- ScY5Sb6 (space group No. 12), +0.75% biaxial strain in the (001) plane: PBEsol calculated band gap 0.00 eV
- RbSr2BiO5 (space group Immm): LMBJ calculated band gap 2.87 eV
- Ir7Sb (space group No. 225), on the lattice of Pt7Sb: LDA calculated band gap 0.00 eV
- NbMnS4 (space group No. 10): HSE06+D3(BJ) calculated band gap 0.00 eV
- Bi2SnHg (space group No. 123): HISS calculated band gap 0.00 eV
- AuAgLa2O4 (space group No. 2), -1% uniaxial strain along [010]: DD-r2SCANH calculated band gap 3.32 eV
- CoRb3H6 (space group No. 225): PBEsol+SOC calculated band gap 1.83 eV
- SrPdCuAsSb (space group P4/nmm): optB88-vdW calculated band gap 0.00 eV
- calcium scandate (CaSc2O4) (space group No. 62), +1.8% shear strain between [100] and [010]: MN12-SX calculated band gap 5.47 eV
- Mo2SSe3 (space group No. 8): HSE06+D3 calculated band gap 1.41 eV
- Ti2Al2BaO8 (space group No. 147): HSE06 calculated band gap 6.55 eV
- Ge4S5Te3 (space group No. 156): MN12-SX calculated band gap 0.00 eV
- BiInNiPd (space group No. 99): HSE06 calculated band gap 0.00 eV
- A7 phosphorus, -0.5% uniaxial strain along [1-100]: N12 calculated band gap 0.00 eV [expt.: unstrained P (black phosphorus, Cmce): band gap 0.3 eV (direct)]
- PbSnZn2Te4 (space group R3m): HSE06 calculated band gap 0.00 eV
- C4H8N2O2Se (space group P-1), at 3 GPa: r2SCAN+D3(BJ) calculated band gap 2.31 eV
- Ga2CoHf (space group No. 63), +2% biaxial strain in the (100) plane, other dimensions held: N12 calculated band gap 0.00 eV
- HgMg5S4Te2 (space group No. 156): HSE06 calculated band gap 1.33 eV
- GaIn5P4Sb2 (space group No. 25): SOGGA11-X calculated band gap 2.16 eV
- Pd8PtCo2 (space group No. 12), on the lattice of Co2PtNi8: r2SCAN calculated band gap 0.00 eV
- Ga5In3As8 (space group No. 160), at 4 GPa: WC (remark: doubtful: the gap is so narrow that the bands may be crossed or inverted) calculated band gap 0.06 eV
- LaRh2O6 (space group P-31m): PBEsol+DMFT calculated band gap 0.00 eV
- ZnBa2SeO6 (space group No. 225): HSE06 calculated band gap 1.42 eV
- CuThPO (space group No. 129), +2% biaxial strain in the (110) plane, other dimensions held: PBEsol calculated band gap 0.00 eV
- MoCr2Se4Te2 (space group No. 156), at 1.5 GPa: r2SCAN+rVV10 (remark: not the ground state; doubtful) calculated band gap 0.00 eV
- lead tetrabromide (PbBr4) (space group No. 15), at 8 GPa: SCAN0 calculated band gap 2.59 eV
- Sn2AgNi3Sb (space group No. 8), +3% biaxial strain in the (100) plane, other dimensions held: HSE06 calculated band gap 0.00 eV
- Pt3Rb2S4 (space group No. 69), -3% biaxial strain in the (001) plane: GW (G0W0 from PBE) calculated band gap 2.17 eV
- C6H2Br4 (space group No. 14): M05-2X calculated band gap 7.06 eV
- CdFeSi5 (space group No. 40): r2SCAN calculated band gap 0.00 eV
- Sc6ZnSe2 (space group P-62m): PBEsol calculated band gap 0.00 eV
- SnPb5S5Te (space group No. 156), -0.5% biaxial strain in the (0001) plane: OFR2 (remark: doubtful: the gap is so narrow that the bands may be crossed or inverted) calculated band gap 0.12 eV